First-principles data

Compound	System	Theory	Remark	Result
isolated Mn adatom at the A-type step (square microfacet) of Ti(0001)	-	DFT-PBEsol	the same calculation in r2SCAN+rVV10 missed its lab check on barriers; the adatom is metastable, as it's lower once it enters or rearranges the surface; it may sink or react before it hops; a lower route may have been missed; the program warned about an electronic state; functionals disagree on its spin	Ea for hopping along the step foot 0.598 eV
(101) surface of α-cristobalite SiO2 with 4.9 Q³ silanols/nm²	band of the bend of OH bonded to Si (mixed with the Si-O stretch of OH bonded to Si; motion of the slab's own bonds; the higher in wavenumber of 2 such; 4 modes per cell) at the reacting site before the step O-SiMe3* + WF6 → O-WF5* + SiMe3F (earlier: SiMe3(NMe2) binds at O-H and loses NMe2 as HNMe2), 1.6 nm² surface cell	DFT-PBEsol	not checked against measurements	out-of-plane IR intensity per cell 47 km/mol
an Al vacancy near the interface of Si3N4 on the polar faces of Al0.25Ga0.75N	5.8 Å into the Al0.25Ga0.75N from interface 1, the metal face, (0001), of Al0.25Ga0.75N against Si3N4, at a site bonded to 4 N	HISS	one site in one model; the defect moves or rebonds away from this site; the same calculation in HSE06 missed its lab check	trap energy ET − EV for the +4/+3 transition, with respect to the Al0.25Ga0.75N valence band 0.52 eV; trap energy ET − EV for the +3/0 transition, with respect to the Al0.25Ga0.75N valence band 1.36 eV
bare GaN(10-10)	ordered monolayer of the sulfonic acid C4H10O3S (R-SO3H → RSO3* + H*, R = butyl, H* on a surface anion), 4.06 molecules per nm², 2 per cell	r²SCAN+rVV10 on rev-vdW-DF2 geometries	this kind of calculation missed its lab check; such changes were mostly too negative	WF shift vs. uncoated substrate (flat-band vacuum-level step) -0.51 eV